First-principles data

Task: estimate the PET-OMAD-S (machine-learned potential) result for NbSi (space group Cmcm) (remark: without LO-TO splitting).
Answer: highest phonon wavenumber at q = 0 (without LO–TO splitting) 426 cm-1

Q: What does PET-OMAD-S (machine-learned potential) give for tetragonal AlInTi$_2$C (space group No. 123) (remark: without LO-TO splitting)?
A: The highest phonon wavenumber at q = 0 (without LO–TO splitting) is 745 cm-1.

Task: estimate the SevenNet-0 (machine-learned potential) result for cubic niobium monoxide (space group No. 221) (+2% equibiaxial strain in (110)) (remark: without LO-TO splitting).
Answer: highest phonon wavenumber at q = 0 (without LO–TO splitting) 378 cm-1

Q: What does BLYP+D3 give for CsKBr2 (space group R-3m) (at 2 GPa) (remark: without LO-TO splitting)?
A: The highest phonon wavenumber at q = 0 (without LO–TO splitting) is 135 cm-1.

Task: estimate the DFT-PBEsol result for Cu4BP (space group P4/mmm) (remark: without LO-TO splitting).
Answer: highest phonon wavenumber at q = 0 (without LO–TO splitting) 454 cm-1

Task: estimate the DFT-PBEsol result for BaZn3Ga (space group I4mm) (remark: without LO-TO splitting).
Answer: highest phonon wavenumber at q = 0 (without LO–TO splitting) 175 cm-1

Q: What does DFT (r2SCAN) give for monoclinic Cs$_2$CN$_2$ (space group No. 12) (remark: without LO-TO splitting)?
A: The highest phonon wavenumber at q = 0 (without LO–TO splitting) is 2009 cm-1.

Task: estimate the PET-OMAD-S (machine-learned potential) result for LaIr2SiAs (space group I4mm) (remark: without LO-TO splitting).
Answer: highest phonon wavenumber at q = 0 (without LO–TO splitting) 381 cm-1